{"formula": "CaLaCuTe3", "sg": "P21/m, #11", "case": "(010) slab, slab thickness = 6.4 Å", "xc": "HSE", "calculated band gap E_g [eV]": 1.1}